1. Si27PC4 (space group P1), close pair: HSE (remark: doubtful: it includes the strain energy of another functional's geometry) pair interaction energy (negative = attractive) 0.765 eV
2. V2Lu2SeO7 (space group P1), close pair: CHGNet 0.3.0+D3(BJ) (machine-learned potential) pair interaction energy (negative = attractive) -1.593 eV
3. V7SiAl4C4 (space group P-3m1), middle pair: SOGGA11 (remark: doubtful: it includes the strain energy of another functional's geometry) pair interaction energy (negative = attractive) 0.472 eV
4. Zn2Tl12Ba7S14 (space group P1), far pair: HISS (remark: doubtful: it includes the strain energy of another functional's geometry) pair interaction energy (negative = attractive) -0.631 eV
5. PtCo2Ni2Fe11 (space group Pmmm), far pair: r²SCAN (remark: doubtful: the reference from which the result counts may be unsound) pair interaction energy (negative = attractive) 0.177 eV
6. Cd7MgSe4Te4 (space group Cm), middle pair: GGA-PBEsol (remark: doubtful: the cells may differ in a second way, such as a distortion that only some of them made, so their differences needn't come from the stated change) pair interaction energy (negative = attractive) 0.099 eV
7. BiPt8PdSc2 (space group I4/mmm), middle pair: r2SCAN+SOC (remark: doubtful: it includes the strain energy of another functional's geometry) pair interaction energy (negative = attractive) 0.005 eV
8. Y8SbB18 (space group C2/c), far pair: PET-OMat-S (machine-learned potential) pair interaction energy (negative = attractive) 0.101 eV
9. Ir2W2PO9 (space group Cm), far pair: vdW-DF3-opt2 (remark: doubtful: it includes the strain energy of another functional's geometry) pair interaction energy (negative = attractive) 0.855 eV
10. Sn2Rb4Te9I (space group Cm), middle pair: HSE (remark: doubtful: it includes the strain energy of another functional's geometry) pair interaction energy (negative = attractive) -0.563 eV
11. Ga6In2AsSe7 (space group P1), close pair: r2SCAN+D3(BJ) (remark: doubtful: the reference from which the result counts may be unsound) pair interaction energy (negative = attractive) -0.610 eV
12. In5ZnAs5Sb (space group Fmm2), far pair: BEEF-vdW (remark: doubtful: it includes the strain energy of another functional's geometry) pair interaction energy (negative = attractive) -0.099 eV
13. Cd2Al7GeAs8S2 (space group Cm), far pair: TM (remark: doubtful: it includes the strain energy of another functional's geometry) pair interaction energy (negative = attractive) 0.022 eV
14. Zn7AlS5Te3 (space group P1), close pair: B1WC (remark: doubtful: it includes the strain energy of another functional's geometry) pair interaction energy (negative = attractive) -0.893 eV
15. Cd5CuZnSTe6 (space group P1), close pair: HSE (remark: doubtful: it includes the strain energy of another functional's geometry) pair interaction energy (negative = attractive) -0.093 eV
16. Zn2Y4Ge2AsN7 (space group P1), middle pair: GGA-PBEsol (remark: doubtful: the reference from which the result counts may be unsound) pair interaction energy (negative = attractive) 2.486 eV
17. Ga6CdN2P5 (space group Imm2), close pair: GGA-PBEsol (remark: doubtful) pair interaction energy (negative = attractive) -0.439 eV
18. Mo3Ta3S5NSe6, 2D slab, far pair: LDA (remark: doubtful: it includes the strain energy of another functional's geometry) pair interaction energy (negative = attractive) -0.053 eV
19. NaZn7O8 (space group Fmm2), close pair: r2SCAN+D3(BJ)-ATM (remark: doubtful) pair interaction energy (negative = attractive) 0.211 eV
20. Ta25Ca2C27 (space group Immm), close pair: CHGNet 0.3.0 (machine-learned potential) pair interaction energy (negative = attractive) 0.330 eV
21. Zn7AlCd4S12 (space group P3m1), far pair: BEEF-vdW (remark: doubtful: it includes the strain energy of another functional's geometry) pair interaction energy (negative = attractive) 0.005 eV
22. Sc4CdGa11 (space group Amm2), close pair: HSE (remark: doubtful: it includes the strain energy of another functional's geometry) pair interaction energy (negative = attractive) -0.012 eV
23. W12V13Ti2 (space group I4/mmm), close pair: HSE (remark: doubtful: it includes the strain energy of another functional's geometry) pair interaction energy (negative = attractive) -0.064 eV
24. Ga21In3Te10Br2S12 (space group P3), far pair: r2SCAN+D3(BJ) (remark: doubtful: it includes the strain energy of another functional's geometry) pair interaction energy (negative = attractive) 0.110 eV
25. Tl2W9Si16 (space group C2), middle pair: GGA-PBEsol (remark: doubtful) pair interaction energy (negative = attractive) -0.420 eV
26. BeMg7C16 (space group Immm), middle pair: PET-MAD-S 1.6 (machine-learned potential) pair interaction energy (negative = attractive) -0.275 eV
27. Ta4B7P (space group Pmm2), middle pair: GGA-PBEsol (remark: doubtful) pair interaction energy (negative = attractive) -0.788 eV
28. Sn2Hf2Ge4SO15 (space group Cm), close pair: HSE (remark: doubtful: it includes the strain energy of another functional's geometry) pair interaction energy (negative = attractive) -1.021 eV
29. Ge6Si9Sb (space group C2/m), far pair: r²SCAN (remark: doubtful) pair interaction energy (negative = attractive) 0.059 eV
30. Mg6W3O14N (space group P1), far pair: HSE (remark: doubtful: the reference from which the result counts may be unsound) pair interaction energy (negative = attractive) 0.344 eV
31. Ag2BC11F10 (space group Cm), close pair: r2SCAN+D4 (remark: doubtful: the reference from which the result counts may be unsound) pair interaction energy (negative = attractive) -2.040 eV
32. Ga11GeSe6S6 (space group P3), far pair: r2SCAN+D3(BJ) (remark: doubtful: the reference from which the result counts may be unsound) pair interaction energy (negative = attractive) -0.668 eV